DFT results

Within EAM (force field), Ag3Pd5 (Imm2) is found to have a mixing enthalpy (reference states: Ag and Pd, both in space group P63/mmc) of 64.24 meV/atom.